Task: estimate the GGA-PBEsol result for 3 Sb atoms clustered on an α-cristobalite SiO2(101) surface having 4.9 single surface hydroxyls (one OH per Si) per nm² (unreacted with the surface) (remark: the same calculation in r2SCAN+rVV10 missed its lab check; the flat form isn't level).
Answer: energy of the heaped or upright form less the flat-lying form 0.06 eV

Task: estimate the B2GP-PLYP-D3(BJ)//ωB97X-D3(BJ) result for electron-impact ion-pair formation from gas-phase Rh(CO)(NH3) producing Rh(CO)⁻ and NH3⁺ (remark: not checked against measurements).
Answer: thermochemical threshold energy at 0 K 9.90 eV

Task: estimate the CCSD(T)//ωB97X-D3(BJ) result for the gas-phase ion-pair formation e⁻ + InMe2(OMe) → InMe2⁺ + OCH3⁻ + e⁻ (remark: not checked against measurements).
Answer: thermochemical threshold energy at 0 K 7.79 eV

Q: What does r2SCAN with a full core hole give for an O atom (of a hydroxyl; neighbours Zn at 1.98 Å (which has 4 O), In at 2.28 Å (5 O); H at 0.987 Å; 0.99 Å from the defect) at interstitial H (charge +1; as a hydroxyl; nearest metals Zn at 2.3 Å, In at 2.7 Å, Zn at 2.7 Å, Zn at 2.8 Å and In at 2.8 Å) in indium zinc oxide (amorphous, 1 In per 3 Zn) (1 eV broadening, energy scale calibrated to ZnO's measured peak) (remark: not checked against measurements; a learned potential made the glass)?
A: The peak cross-section of the O K-edge absorption (1st of 2 peaks) is 0.69 Mb and the peak cross-section of the O K-edge absorption (2nd of 2 peaks) is 1.46 Mb.

Task: estimate the LDA result for Lu-substituted wurtzite GaN (4.17% cation-site substitution) (stress-free, one quasi-random Ga46Lu2N48 cell) (remark: not checked against measurements).
Answer: lattice constant a 3.173 Å and lattice constant c 5.159 Å

Task: estimate the r2SCAN on HSE06 geometries result for interstitial O in bixbyite In2O3 [Ia-3] (charge +1, spin 1/2, about C1 symmetry, nucleus: In with 6 O at 2.08 to 2.21 Å, 3.15 Å from the atom with the most spin).
Answer: quadrupole coupling eQVzz/h of ¹¹⁵In 154 MHz and net spin on the atom (in its Voronoi cell) -0.001 electrons

Q: What does GGA-PBEsol give for the Σ5 (310)[001] symmetric tilt grain boundary in bcc Mo (pulled along its normal at 0 K with the lateral lattice held, 52-site bicrystal 5.2 Å across at its narrowest with boundaries 13 Å apart, 450 eV cutoff, strain counted from the clean bicrystal's length, tension positive) (remark: not fully relaxed)?
A: The normal stress (at 12% strain) is 16.4 GPa.

Q: What does harmonic transition-state theory on rev-vdW-DF2 give for the elementary step *CN → *C + *N on Ru(0001) in the presence of 3.9 preadsorbed CN per nm² (1.02 nm² cell) (remark: this method missed its lab check on clean surfaces' barriers)?
A: The log10 of the forward rate constant in s⁻¹ (200 °C) is -3.0, the log10 of the forward rate constant in s⁻¹ (300 °C) is -0.3, the log10 of the forward rate constant in s⁻¹ (400 °C) is 1.6 and the log10 of the backward rate constant in s⁻¹ (300 °C, per site at unit coverages) is -4.0.

Task: estimate the rev-vdW-DF2 result for the elementary step PF3* → PF2* + F* at the Al/Ir-terminated (110) surface of IrAl (remark: this method missed its lab check; no saddle, as the path falls straight to the products).
Answer: energy of the proposed path's top above the adsorbed reactant 0.22 eV and energy of the proposed path's top relative to the gas-phase reactant -1.76 eV

Q: What does r2SCAN+rVV10 give for tetragonal (P42/nmc) Hf0.5Zr0.5O2 co-doped with Gd on 6.25% and Si on 3.12% of the cation sites, with compensating vacancies on 1.56% of the O sites (stress-free, one quasi-random Zr15Hf14Gd2SiO63 cell)?
A: The effective coordination number of Gd is 7.8, the mean bond length of Gd is 2.347 Å, the effective coordination number of Hf is 6.7, the mean bond length of Hf is 2.145 Å, the effective coordination number of Zr is 6.5 and the mean bond length of Zr is 2.142 Å.

Q: What does TASK give for the a-HfO2/a-In2O3 interface system (interface 1) (remark: one small model of the interface; the same calculation in HSE06 missed its lab check)?
A: The valence band offset (VBM of amorphous In2O3 less that of amorphous HfO2) is 0.30 eV and the conduction band offset (CBM of amorphous HfO2 less that of amorphous In2O3) is 3.00 eV.

Task: estimate the ωB97M-V//ωB97X-D3(BJ) result for the gas-phase oxidative addition Rh(hfac)(CO)2 + SiH4 → RhH(SiH3)(hfac)(CO)2 (hfac: hexafluoroacetylacetonate) (remark: this method missed its lab check on transition metals' reaction enthalpies).
Answer: reaction enthalpy at 298 K -4.6 kJ/mol, Gibbs energy of reaction at 100 °C and 1 bar 45.4 kJ/mol, Gibbs energy of reaction at 200 °C and 1 bar 59.5 kJ/mol, Gibbs energy of reaction at 300 °C and 1 bar 73.4 kJ/mol and Gibbs energy of reaction at 400 °C and 1 bar 87.3 kJ/mol

Task: estimate the r²SCAN result for an O atom (neighbours Zn at 1.98 Å (which has 5 O), In at 2.05 Å (4 O), In at 2.13 Å (5 O); 2.74 Å from the defect) at interstitial H (charge -1; as H on metal; nearest metals Zn at 1.7 Å, In at 1.9 Å, Ga at 2.9 Å, In at 3.1 Å and Ga at 3.5 Å) in melt-quenched amorphous InGaZnO4 (quench rate 270 K/ps) (remark: not checked against measurements; a learned potential made the glass; usually not the lowest form at this charge; includes a lasting rearrangement of the glass; without the cell's charged background, about 0.2 eV higher per unit of positive charge; with the core hole its sign may differ).
Answer: initial-state O 1s binding-energy shift (relative to its element's mean in the defect-free film) -0.84 eV and initial-state O 1s binding-energy shift (relative to the same atom without the defect) -0.49 eV

Task: estimate the ωB97M-V//PBE0-D3(BJ) result for the gas-phase reaction InMe2(hfac) → InMe2 + hfac (hfac: hexafluoroacetylacetonato) (remark: not checked against measurements).
Answer: bond dissociation enthalpy at 298 K 431.2 kJ/mol, Gibbs energy of reaction at 298 K and 1 bar 371 kJ/mol, Gibbs energy of reaction at 500 K and 1 bar 327 kJ/mol and Gibbs energy of reaction at 700 K and 1 bar 284 kJ/mol

Q: What does GGA-PBEsol give for Cr migration by the interstitial mechanism in HfZrO4 [Pc] (an ordered alloy, path: the lowest for long-range travel along one line, charge 0) (remark: a change of spin could lower the barrier; a rival form or path lies close; the supercell may bias an open shell's anisotropy; not checked against measurements)?
A: The lowest principal value of the saddle's elastic dipole less the ground state's orientation average (positive if it expands the crystal) is -2.9 eV, the middle principal value of the saddle's elastic dipole less the ground state's orientation average (positive if it expands the crystal) is 4.8 eV and the highest principal value of the saddle's elastic dipole less the ground state's orientation average (positive if it expands the crystal) is 14.6 eV.

Task: estimate the DD-RSH-CAM result for an Ir_W center in 2H-tungsten diselenide (remark: spin-orbit coupling matters here, and is left out; less sure for a partly filled d or f shell).
Answer: transition level above valence band (+1/0) 0.63 eV, transition level below conduction band (+1/0) 0.88 eV, transition level above valence band (0/-1) 0.91 eV and transition level below conduction band (0/-1) 0.59 eV

Task: estimate the HSE result for a V_O center in hafnium dioxide (HfO2) [#29] (on the O site with 4 Hf neighbours at a mean 2.18 Å, net spin 0 μB at charge 0 and 1 μB at charge -1) (remark: such energies were too low in their lab check).
Answer: vertical photoionization energy (electron release from charge -1) 1.62 eV and vertical emission energy if radiative (hole capture at charge -1) 4.46 eV

Q: What does HSE06 on r2SCAN geometries give for a Zn atom (bonded to 5 O; to 4 O without the defect; 2.99 Å from the defect) at an O vacancy holding one H (charge -1; as H on metal; the missing O was bonded to 2 In, 1 Ga and 1 Zn; nearest metals In at 2.1 Å, Zn at 2.1 Å, Ga at 2.1 Å, In at 2.2 Å and Zn at 3.3 Å) in a-InGaZnO (In:Ga:Zn = 2:1:3) (remark: such values missed their lab check; a learned potential made the glass; metals trap two of the electrons, and in HSE06 such forms are almost never as stable as charge +1; includes a lasting rearrangement of the glass)?
A: The quadrupole coupling C_Q of ⁶⁷Zn is -23.5 MHz.

Task: estimate the HSE06+D3(BJ) result for a Se vacancy with added N near the interface of amorphous HfO2 on monolayer WSe2 (1.6 Å into the monolayer WSe2 from interface 1) (remark: one site in one model; shallow levels aren't counted).
Answer: stable charge with the Fermi level at the VBM of monolayer WSe2 0.00 e and stable charge with the Fermi level at the CBM of monolayer WSe2 -1 e

Task: estimate the r2SCAN with HSE06 band edges result for a Si_i center in monoclinic zirconium oxide (remark: a lower state may be missing; such peaks were too low in GaN).
Answer: emission peak if radiative (hole capture at charge 0) 2.96 eV

Q: What does r²SCAN give for a suspended (100)-oriented film, 1.02 nm in thickness, of scandium trialuminide (Al3Sc) [#221] (5 atomic layers, both faces Al-terminated, with 6 N atoms/nm² adsorbed in an ordered layer on the top face)?
A: The relaxed interlayer spacing (layers 1 and 2 from the top) is 2.097 Å, the relaxed interlayer spacing (layers 2 and 3 from the top) is 2.131 Å and the relaxed interlayer spacing (layers 3 and 4 from the top) is 2.056 Å.

Task: estimate the rev-vdW-DF2//r2SCAN+rVV10 result for SnCl4 adsorbed on Si(100)-2×1:H, with a single H on every dimer atom (1.18 nm² cell) (remark: not checked against measurements).
Answer: molecular adsorption energy (negative if bound) -0.36 eV

Q: What does r2SCAN-D4//ωB97X-D3(BJ) give for the gas-phase reaction HfCp2Cl2 + HOSiH2OSiH2OH → Hf(OSiH2OSiH2OH)CpCl2 + CpH (path: direct proton transfer from the second OH; second reactant: a molecular model of a pair of neighbouring silanols; surface modeled: silica) (remark: not checked against measurements; part of the path wasn't followed, so the barrier may be higher; a far lower saddle may exist)?
A: The transition-state enthalpy at 298 K (relative to the separated reactants, singlet path, step 2 of 2) is 8.6 kJ/mol.

Task: estimate the r²SCAN result for an extra Zn atom in hydrogenated amorphous silicon carbonitride (SiCN:H) with 21% H (charge +1, mean over cells' lowest sites) (remark: the glass is a bond-switching model; the guest binds to a flaw of the glass in some cells; charge or spin leaves the guest in some cells).
Answer: Bader charge of Zn 0.99 e and net spin moment 1 μB